DFT results

AgSnTe2 in R-3m / r2SCAN meta-GGA / crystallographic density D<sub>x</sub> 7.21 g/cm³ / decomposition energy (negative if stable) -9 meV/atom / electronic DOS g(E<sub>F</sub>) 0.24 per eV per atom
PbPd<sub>2</sub>Lu<sub>2</sub> in #127 / r2SCAN meta-GGA / crystallographic density D<sub>x</sub> 12.02 g/cm³ / decomposition energy (negative if stable) -41 meV/atom / atomization energy per atom 4.80 eV atom⁻¹ / electronic DOS g(E<sub>F</sub>) 0.52 per eV per atom
AlNiYB in #63 / r2SCAN meta-GGA / crystallographic density D<sub>x</sub> 5.30 g/cm³ / decomposition energy (negative if stable) 114 meV/atom / atomization energy per atom 5.17 eV atom⁻¹ / electronic DOS g(E<sub>F</sub>) 0.46 per eV per atom
Rh<sub>5</sub>Mg<sub>4</sub>Gd in #83 / r2SCAN meta-GGA / crystallographic density D<sub>x</sub> 8.05 g/cm³ / decomposition energy (negative if stable) -1 meV/atom / atomization energy per atom 4.35 eV atom⁻¹ / electronic DOS g(E<sub>F</sub>) 0.43 per eV per atom
Na2La2V3O10 in I4/mmm / r2SCAN+U / crystallographic density D<sub>x</sub> 5.21 g/cm³ / decomposition energy (negative if stable) 21 meV/atom
BeNa<sub>2</sub>Cl<sub>4</sub> in #63 / DFT (PBE) / crystallographic density D<sub>x</sub> 1.93 g/cm³ / decomposition energy (negative if stable) 30 meV/atom / atomization energy per atom 3.34 eV atom⁻¹
NiS2 in Pnnm / r2SCAN meta-GGA / crystallographic density D<sub>x</sub> 4.35 g/cm³ / decomposition energy (negative if stable) 8 meV/atom / atomization energy per atom 3.94 eV atom⁻¹; vs observed: NiS2 (vaesite, Pa-3): density 4.45 g/cm³ (calculated from X-ray cell)
Ir<sub>3</sub>TlS<sub>5</sub> in #12 / r2SCAN+rVV10 / crystallographic density D<sub>x</sub> 9.12 g/cm³ / decomposition energy (negative if stable) 93 meV/atom / atomization energy per atom 4.91 eV atom⁻¹
NaRhS2 in R-3m / DFT (PBE) / crystallographic density D<sub>x</sub> 4.37 g/cm³ / decomposition energy (negative if stable) -48 meV/atom / atomization energy per atom 3.99 eV atom⁻¹
LaBiB<sub>2</sub>O<sub>6</sub> in #7 / DFT (PBE) / crystallographic density D<sub>x</sub> 6.14 g/cm³ / decomposition energy (negative if stable) 24 meV/atom / atomization energy per atom 6.24 eV atom⁻¹
AlZn<sub>2</sub>Li<sub>5</sub> in #166 / DFT (PBE) / crystallographic density D<sub>x</sub> 2.55 g/cm³ / decomposition energy (negative if stable) 4 meV/atom / atomization energy per atom 1.89 eV atom⁻¹ / electronic DOS g(E<sub>F</sub>) 0.36 per eV per atom
HfMgGdLaO<sub>6</sub> in #4 / r2SCAN meta-GGA / crystallographic density D<sub>x</sub> 7.74 g/cm³ / decomposition energy (negative if stable) 29 meV/atom / atomization energy per atom 6.92 eV atom⁻¹
NH<sub>4</sub>VCl<sub>3</sub> in #20 / r2SCAN+rVV10 / crystallographic density D<sub>x</sub> 2.46 g/cm³ / decomposition energy (negative if stable) 15 meV/atom / atomization energy per atom 3.61 eV atom⁻¹
Li<sub>4</sub>Cr<sub>2</sub>O<sub>9</sub> in #1, non-spin-polarized / DFT (PBE) / crystallographic density D<sub>x</sub> 2.61 g/cm³ / atomization energy per atom 4.65 eV atom⁻¹
Zn<sub>5</sub>La in #191 / DFT (PBE) / crystallographic density D<sub>x</sub> 7.00 g/cm³ / decomposition energy (negative if stable) 1 meV/atom / atomization energy per atom 1.94 eV atom⁻¹ / electronic DOS g(E<sub>F</sub>) 0.38 per eV per atom
BaAgO2Br in Fmmm / r2SCAN+rVV10 / crystallographic density D<sub>x</sub> 5.74 g/cm³ / atomization energy per atom 4.03 eV atom⁻¹
MgIrSi in Pnma / r2SCAN meta-GGA / crystallographic density D<sub>x</sub> 8.81 g/cm³ / atomization energy per atom 5.26 eV atom⁻¹ / electronic DOS g(E<sub>F</sub>) 0.348 per eV per atom
ThNiC in P42/mmc / r2SCAN meta-GGA / crystallographic density D<sub>x</sub> 10.05 g/cm³ / decomposition energy (negative if stable) 42 meV/atom / atomization energy per atom 6.46 eV atom⁻¹ / electronic DOS g(E<sub>F</sub>) 0.68 per eV per atom
Pd<sub>3</sub>Fe<sub>11</sub>Li<sub>2</sub>N<sub>4</sub> in #47 / r2SCAN meta-GGA / crystallographic density D<sub>x</sub> 7.42 g/cm³ / decomposition energy (negative if stable) 42 meV/atom / atomization energy per atom 4.48 eV atom⁻¹ / electronic DOS g(E<sub>F</sub>) 0.50 per eV per atom
K2Cu2TiS4 in P42/nnm / DFT (PBE) / crystallographic density D<sub>x</sub> 3.12 g/cm³ / decomposition energy (negative if stable) -70 meV/atom / atomization energy per atom 4.00 eV atom⁻¹
ReMoB in #46 / r2SCAN meta-GGA / crystallographic density D<sub>x</sub> 13.76 g/cm³ / atomization energy per atom 6.76 eV atom⁻¹ / electronic DOS g(E<sub>F</sub>) 0.512 per eV per atom
MnSO<sub>4</sub>·H<sub>2</sub>O in #15 / r2SCAN+U / crystallographic density D<sub>x</sub> 2.91 g/cm³ / decomposition energy (negative if stable) -20 meV/atom; vs observed: density 2.95 g/cm³ (monoclinic, 298 K)
CsMoBr3 in P-6m2 / r2SCAN+rVV10 / crystallographic density D<sub>x</sub> 5.11 g/cm³ / decomposition energy (negative if stable) 234 meV/atom / atomization energy per atom 3.32 eV atom⁻¹
Ti<sub>3</sub>Se<sub>3</sub>SBr<sub>4</sub> in #6 / r2SCAN+rVV10 / crystallographic density D<sub>x</sub> 4.49 g/cm³ / atomization energy per atom 4.22 eV atom⁻¹
Mn<sub>2</sub>CoF<sub>6</sub> in #2 / r2SCAN+U / crystallographic density D<sub>x</sub> 4.12 g/cm³ / decomposition energy (negative if stable) 81 meV/atom
AuCuRb<sub>2</sub>Cl<sub>6</sub> in #139 / r2SCAN+D3 / crystallographic density D<sub>x</sub> 4.15 g/cm³ / decomposition energy (negative if stable) -3 meV/atom
BeCo<sub>3</sub>Zr<sub>2</sub> in #166 / r2SCAN meta-GGA / crystallographic density D<sub>x</sub> 7.48 g/cm³ / atomization energy per atom 5.11 eV atom⁻¹ / electronic DOS g(E<sub>F</sub>) 0.91 per eV per atom
BiAgCs<sub>2</sub> in #67 / r2SCAN+rVV10 / crystallographic density D<sub>x</sub> 5.51 g/cm³ / decomposition energy (negative if stable) 50 meV/atom / atomization energy per atom 2.19 eV atom⁻¹
LiSiBO<sub>4</sub> in #82 / r2SCAN meta-GGA / crystallographic density D<sub>x</sub> 2.77 g/cm³ / decomposition energy (negative if stable) -8 meV/atom / atomization energy per atom 6.17 eV atom⁻¹
Bi<sub>2</sub>SrO<sub>4</sub> in #139 / r2SCAN+rVV10 / crystallographic density D<sub>x</sub> 7.76 g/cm³ / atomization energy per atom 4.46 eV atom⁻¹; vs observed: Bi2SrO4 (C2/m): density 7.392 g/cm³ (from XRD lattice parameters)
KNi3TlS2 in R-3m / r2SCAN+rVV10 / crystallographic density D<sub>x</sub> 5.63 g/cm³ / atomization energy per atom 3.93 eV atom⁻¹ / electronic DOS g(E<sub>F</sub>) 0.132 per eV per atom
CdCl2-type CoCl<sub>2</sub> in #166 / r2SCAN+rVV10 / crystallographic density D<sub>x</sub> 3.51 g/cm³ / decomposition energy (negative if stable) -230 meV/atom / atomization energy per atom 3.61 eV atom⁻¹; vs observed: density 3.356 g/cm³ (hexagonal, 298 K), cohesive energy 3.42 eV per atom (heats of formation)